Computed values

Formula & Case & Functional & Remark & Result \\
\hline
scandium-doped tetragonal HfO$_2$ (space group P42/nmc) with Sc on 12.5% of its cation sites and compensating vacancies on 3.12% of its O sites & Hf$_{28}$Sc$_4$O$_{62}$ SQS supercell, one configuration, matched to the polar phase's (001) plane at -2% biaxial strain, own lowest-energy orientation & r2SCAN & the same calculation in r2SCAN+rVV10 missed its lab check; the tetragonal cell is distorted, and is tetragonal only on average & ε$_r$^S (static, mean) 37.8; total (electronic + ionic) out-of-plane dielectric constant at fixed strain, with the fourfold axis normal to the film 19.6; minimum principal value of the static relative permittivity tensor at fixed strain 19.5; intermediate principal low-frequency dielectric constant at constant strain, ionic plus electronic 41.5; largest principal low-frequency dielectric constant, clamped (fixed strain) 52.5 \\
S vacancy (V_S) in an unsupported 1T-ZrS$_2$ monolayer & - & dielectric-dependent range-separated hybrid r2SCAN & - & favored charge state with the Fermi energy at the gap centre 2 e; highest stable charge state 2 e; most negative stable charge state 0.00 e \\
overlayer of SiCl on Si-terminated TiSi(210) (b < c < a setting) & 0.97 nm² surface supercell & r2SCAN+rVV10//rev-vdW-DF2 & not checked against measurements & average formation energy ΔE$_{form}$ per adsorbed species at 1.0 adsorbates/nm², with gaseous SiH$_4$, HCl and H$_2$ as references -1.03 eV; average formation energy ΔE$_{form}$ per adsorbed species at 12.3 adsorbates/nm², with gaseous SiH$_4$, HCl and H$_2$ as references -0.55 eV \\
heavily doped β-Ga$_2$O$_3$ (C2/m) in which Ge occupies 1.67% of the Ga positions (N_Ge = 6.3×10²⁰ cm⁻³) & periodic supercell, dopant charge state q = 0, site next to 4 O, undoped r2SCAN cell parameters, site point group m, SOC not included & TASK on r2SCAN geometries & the same calculation in HSE06 missed its lab check; another form is close in energy, and other methods may prefer it & optical (conductivity) effective mass of electrons in the a direction (undoped host, RBA, same carrier density) 0.421 m0; b-axis optical mass m*$_{opt}$ (undoped host, rigid bands, same electron concentration) 0.403 m0; rigid-band optical effective mass of the undoped host along c* at the same electron density 0.396 m0 \\
gas-phase dissociative electron attachment e⁻ + TiCl3(OEt) → TiCl3⁻ + OEt & - & PBE0-D3(BJ)//ωB97X-D3(BJ) & not checked against measurements; a structure keeps a stray imaginary mode & thermochemical reaction threshold ΔE(0 K) 1.85 eV \\
amorphous In-Ga oxide (In:Ga = 3:1) & nearest metal to an H on metal at an O vacancy holding one H (charge -1; with two electrons trapped on metals) & r2SCAN ΔSCF & not checked against measurements; a learned potential made the glass; most sites may ionize in a larger cell; some sites include a lasting rearrangement of the glass; most sites are probably less stable than at charge +1 & site-to-site variation (1σ) in the Ga 2p core-level shift across the 5 sites where the atom in question is Ga 0.15 eV \\
amorphous InGaZnO4 (cooled at 3 K/ps) & In atom (bonded to 6 O at 2.05 to 2.43 Å) (the lower in coupling of 2 such), defect-free, quenched sample 4 & HSE06 on r2SCAN geometries & such values missed their lab check, which had only other elements; a learned potential made the glass; the sign means little, as η is near 1 & ¹¹⁵In quadrupolar coupling constant C_Q -345 MHz \\
polar orthorhombic (Pca21) ZrO2 with Y on 3.12% of the cation sites and Ta on 3.12% of the cation sites & stress-free, one quasi-random Zr30YTaO64 cell & r2SCAN & not checked against measurements & bulk modulus (Voigt–Reuss–Hill average) 201 GPa; modulus of rigidity (Hill average) 105 GPa \\